Simulation summary

* otherwise H-covered Ge(001)-2×1, reaction SiCl2(g) → SiCl2* (addition to dangling bonds; the Si atom bridges the two sites) at the two atoms of one dimer (bare Ge and bare Ge), 2.56 nm² cell: HSE06-D3(BJ)//r2SCAN+rVV10 (remark: not checked against measurements) reaction energy relative to the separated reactants -2.42 eV
* gallium phosphide (F-43m), slip by 1/6[11-2] on the (111) plane, glide-set plane, p-type with a carrier density of 10×10²⁰ cm^-3: DFT (r2SCAN) Burgers vector magnitude of the slip 2.226 angstrom
* amorphous phase of InGaZnO4 (3 K/ps quench), Ga atom (bonded to 4 O at 1.80 to 1.92 Å), sample 1, generated by quenching, no defect introduced: LAK on r2SCAN geometries (remark: such values missed their lab check; a learned potential made the glass) ⁷¹Ga quadrupolar coupling constant C_Q 19.7 MHz
* single gas-phase pair of neutral P and Pb atoms, lowest electronic state found, classical scattering, repulsive part of the potential, vs. center-of-mass energy: scalar-relativistic Hartree-Fock (remark: not checked against measurements) σ_m at 100 eV 4.42 Å², σ_m at 300 eV 2.70 Å², σ_m at 1000 eV 1.45 Å², σ_m at 3000 eV 0.728 Å²
* O diffusion along the Σ5 (001) twist grain boundary in fcc Rh: DFT (r2SCAN) (remark: this method missed its lab check) energy change on segregation from the lowest-energy site in bulk Rh (negative if energetically favourable) -1.34 eV
* gaseous BH(OtBu)⁺, singlet, cation of: (tert-butoxo)hydridoboron: ωB97X-D3(BJ) centre-to-ligand B–H distance 1.175 angstrom, B-O internuclear distance 1.209 angstrom, bond angle ∠(H–B–O) 180 degrees
* gas-phase reaction C2H6 → 2 CH3: a collision-limit estimate on PBE0-D3(BJ) with Lindemann falloff (remark: not checked against measurements) log10(k_max / s⁻¹) at 300 °C in 100 Pa N2, with k_max an upper bound on the rate constant -16.8
* protonolysis reaction GeCl4(g) + CH3OH(g) → GeCl3OCH3(g) + HCl(g): r2SCAN-D4//ωB97X-D3(BJ) (remark: the same calculation in ωB97M-V missed its lab check on activation energies) activation enthalpy at 298 K relative to the separated reactants on the singlet surface 54.3 kJ mol⁻¹
* Au_6 on ML 1T-HfS2, prior to any reaction with the substrate: HSE06+D3(BJ)//r2SCAN+rVV10 (remark: the same calculation in r2SCAN+rVV10 missed its lab check; the flat form isn't level) energy of the heaped or upright form less the flat-lying form 0.23 eV
* cyclo[CCCH2CH2CCCH2CH]* + * → cyclo[CCCH2CH2CCCHCH]* + H* over Ru(0001): optB88-vdW//rev-vdW-DF2 (remark: not checked against measurements) ΔE_rxn (species adsorbed separately) -0.24 eV
* clean iridium (111) surface, reaction Ru(tmm)(CO)3 → Ru(tmm)(CO)2* + CO* (Ru(tmm)(CO)3 = tricarbonyl(trimethylenemethane)ruthenium), lateral cell area: 1.02 nm²: rev-vdW-DF2//r2SCAN+rVV10 (remark: r2SCAN+rVV10 missed its lab check on barriers) TS energy relative to separated reactants -2.54 eV
* gaseous ZrCl3(OtBu), name: (tert-butoxo)trichlorozirconium: ωB97M-V//ωB97X-D3(BJ) O(2p) character of the hole left by vertical ionisation 46 %, C(2p) character of the hole left by vertical ionisation 28 %, Cl(3p) character of the hole left by vertical ionisation 16 %, H(1s) character of the hole left by vertical ionisation 5 %, root-mean-square radius of the orbital emptied on vertical ionisation 2.1 angstrom
* Al4Ca (I4/mmm), randomly placed Ca atoms on Al sites, 6.0 per 100 lattice sites, or 8% of the Al sites: LDA on PBEsol geometries (remark: the lattice partly rebuilt itself on relaxing) density of states at the Fermi level 0.38 states/(eV atom)
* aluminum (Fm-3m), (111) cleavage through a layer of substitutional P on Al sites, 1 P per 4 primitive in-plane unit cells (planar density 3.63 × 10¹⁴ cm⁻²), electrically neutral cell, fracture plane between layers initially 2.30 Å apart: PBEsol on rescaled r2SCAN geometries (remark: the same calculation in r2SCAN missed its lab check) change in relaxed cleavage energy per phosphorus atom (energy of segregation from the crystal to the cleaved surface, negative means embrittlement) -0.60 eV, relative change in relaxed cleavage energy compared with the pristine crystal -17.5 %
* gaseous GaMe3(AsH3), name: (arsine)trimethylgallium: B2GP-PLYP-D3(BJ)//ωB97X-D3(BJ) (remark: not checked against measurements; the ion is at best metastable) vertical photodetachment energy of the anion 1.43 eV
* amorphous ternary oxide containing indium and gallium in a mole ratio of 3 to 1, O atom (neighbours Ga at 1.86 Å (which has 4 O), In at 2.13 Å (5 O), In at 2.21 Å (5 O); 2.43 Å from the defect) at an O vacancy (charge +2; the missing O was bonded to 3 In and 1 Ga; nearest metals In at 2.2 Å, Ga at 2.3 Å, In at 2.3 Å, In at 2.8 Å and Ga at 3.1 Å), broadening of 1 eV, energy axis shifted so the ZnO peak matches experiment: LAK with a full core hole on r2SCAN geometries (remark: such values missed their lab check; a learned potential made the glass) X-ray absorption onset E_onset at the O K edge (0.25 Mb criterion) 531.66 eV, E_centroid (O K-edge XAS, 528–548 eV) 538.27 eV, E_peak (O K-edge XAS, peak 1 of 2) 533.7 eV, energy position of oxygen K-edge XANES peak 2 of 2 538.7 eV
* the gas-phase dissociation Zr(NMe2)3⁺ → Zr(NMe2)2 + NMe2⁺: ωB97M-V//ωB97X-D3(BJ) (remark: not checked against measurements; a ground state's spin is unsure; spin-contaminated; the ion is taken intact, though it has a lower isomer) D(0 K) 7.50 eV
* B-Ta2O5 (C2/c), interstitial Pt: r2SCAN with HSE06 band edges (remark: a lower state may be missing; such peaks were too low in GaN) emission peak energy for radiative hole capture in charge state +2 1.13 eV
* gas-phase dissociative electron attachment e⁻ + InMe2(SH) → InMe2 + SH⁻: r2SCAN-D4//ωB97X-D3(BJ) (remark: not checked against measurements) thermochemical threshold E_th(0 K) 1.10 eV
* tausonite (strontium titanate), Y_Sr center, at the chemical-potential limit giving the lowest formation energy, Δμ(Y) = -2.81 eV, Δμ(Sr) = -2.26 eV (elemental references): r2SCAN with HSE06 band edges (remark: not checked against measurements) E_f(q = +1, E_F = E_VBM) -3.07 eV, formation energy ΔE_f with the Fermi level at the center of the bandgap -1.40 eV
* beta-gallium oxide, As_O center, on O bonded to 3 Ga at 1.91 Å on average, magnetization 0 μB per cell at charge +1 and 1 μB per cell at charge 0, not the lowest-energy form at charge +1: HISS (remark: a lower electronic state was found; one charge is never the lowest (negative U); such values missed their lab check) vertical photoionisation energy for electron release from charge state 0 3.79 eV
* amorphous indium gallium oxide (In:Ga = 2:1 in atomic ratio) with interstitial oxygen, site of a peroxide dumbbell at defect charge 0, one O lying 1.86 Å from Ga and 2.17 Å from In, its partner 2.22 and 2.52 Å from two In atoms, Fermi level at E_C, half of one O2 molecule as reference: HSE06 (relaxed in HSE06) (remark: a learned potential made the glass; not checked against measurements, and a related check on crystals missed; one site in one model; includes a lasting rearrangement of the glass) defect formation energy E^f[X^q] for q = -2 -1.05 eV
* clean tungsten (110) surface, tetraisopropoxohafnium adsorbed on a full inhibitor layer of butanethiol (bound by BuSH → C4H9* + S* + ½ H2; 2.7 per nm²), 1.48 nm² surface unit cell, gas-phase pressure of 10 Pa: transition-state theory on rev-vdW-DF2//r2SCAN+rVV10 (remark: not checked against measurements; its electronic state is in doubt; with estimated vibrations) lg θ_eq for molecular adsorption at 250 °C, with no reactions considered -8.1
* cubic BAs (F-43m), Ta on B's site: r2SCAN with HSE06 band edges (remark: a charge may not be stable) q_max (stable charge states) 2 e, lower end of the stable charge-state range -2 e
* the reaction 3 NiCp(NO)(g) + SiCl4(g) + 7/2 H2(g) → Ni3Si(s) + 3 CpH(g) + 3 NO(g) + 4 HCl(g): rev-vdW-DF2 (remark: this method missed its lab check, putting depositions too far uphill) ΔE_rxn (electronic) 4.21 eV, free energy change of the reaction at 200 °C, 1 bar of each gas 2.07 eV, free energy change of the reaction at 300 °C, 1 bar of each gas 1.62 eV, free energy change of the reaction at 400 °C, 1 bar of each gas 1.17 eV
* HfO2 (Pca2₁), lattice-matched to the polar phase's (101) plane under -3% biaxial strain, in its own preferred orientation by energy: r2SCAN+rVV10 (remark: not checked against measurements) pseudocubic lattice parameter, shortest axis 4.868 angstrom, intermediate-length cell edge in the pseudocubic setting 5.034 angstrom, longest cell edge in the pseudocubic setting 5.231 angstrom
* interstitially incorporated Mo in amorphous In2O3, E_F at midgap: DFT (r2SCAN) (remark: not checked against measurements; a learned potential made the glass; the cell was lower at charge +5, which isn't counted) thermodynamically stable charge state 6 e
* clean copper (111) surface, reaction [C4H9S]* + HfCp2Cl2 → Cl* + [C4H9S]Hf(C5H5)2Cl (HfCp2Cl2 = dichlorobis(cyclopentadienyl)hafnium) at a full inhibitor layer of butanethiol (bound by BuSH → C4H9S* + ½ H2; 6.1 per nm²), 1.48 nm² surface unit cell, gas-phase pressure of 10 Pa: transition-state theory on rev-vdW-DF2//r2SCAN+rVV10 (remark: not checked against measurements; a structure isn't fully relaxed; an inhibitor lifts off the surface, over an unknown barrier; from a constrained structure, not a true saddle; its electronic state is in doubt; the final products' energy is unknown; with estimated vibrations) log10 of the net turnover frequency in s⁻¹ at 150 °C, neglecting competing reactions -31.0, log10 of the net turnover frequency in s⁻¹ at 250 °C, neglecting competing reactions -25.3, log10 of the net turnover frequency in s⁻¹ at 350 °C, neglecting competing reactions -21.4
* the aqueous cleavage of the Si-N bond of Si(NHSiH3)F2-NHSiH3 (a cluster model of silicon nitride) by water, 3 further explicit waters, in pure water, associative path: ωB97M-V/SMD//B3LYP-D4 (remark: this method missed its lab check; in ωB97M-V/SMD it lies below a neighboring minimum, so is no barrier from that side) free energy of the hydrogen-transfer transition state TS2 with respect to the isolated reactants at 25 °C 31.8 kJ mol⁻¹, G_rel of the 3rd TS (H transfer, T = 25 °C, zero at separated reactants) 31.4 kJ mol⁻¹
* the reaction N(CH3)2* + NH3* → HN(CH3)2* + NH2* on Mo(110): harmonic transition-state theory on r2SCAN+rVV10//rev-vdW-DF2 (remark: the same calculation in rev-vdW-DF2 missed its lab check on barriers) log10 of the forward rate coefficient in s⁻¹ per surface site at 200 °C, for unit coverages of the reactants 4.5, log10 of the forward rate coefficient in s⁻¹ per surface site at 300 °C, for unit coverages of the reactants 5.8, log10 of the forward rate coefficient in s⁻¹ per surface site at 400 °C, for unit coverages of the reactants 6.8, log10 of the backward rate constant in site⁻¹ s⁻¹ at 300 °C and unit coverages 6.1
* acid-mediated (H3O⁺) hydrolytic rupture of the Ge–O bond in the oxidized-SiGe model compound Ge(OH)3-OSiH3 in water, 3 extra explicit H2O, [etchant] = 1 M, associative pathway: ωB97M-V/C-PCM//B3LYP-D4 (remark: this method missed its lab check; the change with temperature is unreliable; probably too high, as the hydronium must stay beside the bond) log10 of the Eyring rate constant per bond (s⁻¹) at 80 °C and 1 M etchant 2.2, log10 of the Eyring rate constant per bond (s⁻¹) at 160 °C and 1 M etchant 2.2
* amorphous ternary oxide containing indium and zinc in a mole ratio of 1 to 2, Zn atom (neighbours O at 1.90, 1.97 and 2.02 Å; H at 1.72 Å; nearest metal Zn at 2.75 Å; 1.72 Å from the defect) at an O vacancy holding one H (charge -1; as H on metal; the missing O was bonded to 1 In and 2 Zn; nearest metals Zn at 1.8 Å, Zn at 2.0 Å, In at 2.2 Å, In at 3.2 Å and Zn at 3.3 Å): DFT (r2SCAN) (remark: such values missed their lab check; a learned potential made the glass; it may ionize in a larger cell; metals trap two of the electrons, and in HSE06 such forms are almost never as stable as charge +1) C_Q (e²qQ/h) of ⁶⁷Zn 11.1 MHz, quadrupolar asymmetry parameter η_Q 0.39